Calculated properties

formula	symmetry	system	method	remark	result
ordered PdTe<sub>0.25</sub>Se<sub>1.75</sub>	No. 146	-	PBEsol	-	density of states N(E) averaged over approximately E<sub>F</sub> ± 0.4 eV 0.562 states/eV per atom; alloy formation enthalpy from the Pa-3 parent compounds PdTe<sub>2</sub> and PdSe<sub>2</sub> 7.840 meV per atom
ordered K<sub>0.5</sub>Na<sub>0.5</sub>I	No. 166	-	PBEsol	-	bulk modulus B 15 GPa
ordered CuIn<sub>0.5</sub>Al<sub>0.5</sub>O<sub>2</sub>	No. 164	neutral aluminum antisite on the copper site, 32-atom cell, from the pure elements	PBE	doubtful: it includes the strain energy of another functional's geometry	ΔE<sub>f</sub> -0.71 eV
ThCr<sub>2</sub>Si<sub>2</sub>	No. 139	neutral thorium self-interstitial, 25-atom cell, from the pure elements	r2SCAN	doubtful: it includes the strain energy of another functional's geometry	ΔE<sub>f</sub> 12.93 eV
NiCuSb<sub>2</sub>	No. 164	(10-10)-oriented surface, 3.5 Å film	r2SCAN	-	γ<sub>surf</sub> 0.59 J m-2
epsilon-iron monosilicide	-	(001)-oriented surface, 6.6 Å film	LDA	doubtful	work function φ 4.90 eV
ordered InTe<sub>0.5</sub>Se<sub>0.5</sub>	No. 160	-	PBE+D3(BJ)	-	lattice parameter a 4.179 Å; cell length c 25.36 Å; crystal density 5.664 g cm⁻³; average nearest-neighbor distance 2.753 Å; average layer-to-layer distance 8.455 Å
TiWNi<sub>4</sub>	No. 12	(100)-oriented surface, 11.6 Å film	PBEsol	-	density of states N(E) averaged over approximately E<sub>F</sub> ± 0.2 eV 0.910 states/eV per atom